monoclinic Cu5Au3Zn3 (Cm) by r²SCAN => minimum copper–zinc bond distance d_min 2.51 Å, nearest-neighbour Cu–Cu distance 2.53 Å, minimum gold–zinc bond distance d_min 2.60 Å, minimum copper–gold bond distance d_min 2.61 Å
monoclinic Y2Rh2In3 (C2/m) by r²SCAN => unscreened Drude plasma frequency ħω_p 3.90 eV, smallest principal value of unscreened ħω_p 3.40 eV, lowest plasmon energy ħω_pl 12.75 eV, solar-weighted absorptance of an optically thick sample 44 %, VLT (10 nm film) 30 %, width of the hyperbolic frequency range 0.00 eV
tetragonal LaPd2SnSb (P4/nmm) by r²SCAN (remark: metallic, and in good metals electrons carry most of the heat) => Pugh's ratio B/G 3.24, longitudinal acoustic velocity 4.06 km/s, transverse speed of sound 1.90 km/s, average acoustic velocity 2.14 km/s, characteristic Debye temperature Θ 225 K, κ_min 0.55 W/(m·K)
tetragonal La2NiCu3Ga4 (P-4m2) by r²SCAN => minimum copper–gallium bond distance d_min 2.44 Å, minimum nickel–gallium bond distance d_min 2.44 Å, minimum lanthanum–nickel bond distance d_min 3.24 Å
TlTiWO5F (Ima2) by r²SCAN => electron density-of-states effective mass 2.4 m_0, effective DOS Nc (T = 300 K) 9.3e+19 cm⁻³, energy distance from the lowest conduction band to the next 0.05 eV, hole mass 3.6 m_0, density of states effective mass of holes 14 m_0, valence-band effective DOS at room temperature 1.3e+21 cm⁻³
tetragonal Sc2RuAu (P4/mmm) by r²SCAN => imaginary dielectric function ε2 (interband only) at 0.5 eV 58, imaginary dielectric function ε2 (interband only) at 0.75 eV 36, imaginary dielectric function ε2 (interband only) at 1 eV 18, imaginary dielectric function ε2 (interband only) at 1.25 eV 16, imaginary dielectric function ε2 (interband only) at 1.5 eV 16, imaginary dielectric function ε2 (interband only) at 2 eV 9.9
cubic Bi4Au3O12 (Im-3) by r²SCAN => heat of formation -0.76 eV per atom
triclinic AlPNCl5 (P-1) by r2SCAN+rVV10 shifted to the HSE06 gap => long-wavelength refractive index 1.67, high-frequency dielectric constant ε∞ 2.78, refractive index at 589 nm 1.69, Δn (long-wavelength limit) 0.051, optical anisotropy Δn (589 nm) 0.055, Abbe coefficient 45
triclinic IBr2 (P-1) by r2SCAN+rVV10 => minimum iodine–bromine bond distance d_min 2.60 Å
orthorhombic Zr2TaAl (Pmmm) by r²SCAN => DOS at the Fermi level (SOC included) 0.76 per eV per atom, cohesive energy including spin-orbit coupling 5.76 eV per atom
tetragonal Fr2NbBr4Cl2 (I4/mmm) by r2SCAN+rVV10 => absolute value of the nuclear quadrupole coupling constant of chlorine 11.3 MHz, highest-frequency Cl NQR line 5.65 MHz
tetragonal TaRh4Al5 (P4/mmm) by r²SCAN => modulus of rigidity (G) 109 GPa, tensile modulus 277 GPa, Poisson's ratio 0.27, ρ 8.71 g/cm³, bulk modulus of elasticity 201 GPa, universal anisotropic index 0.21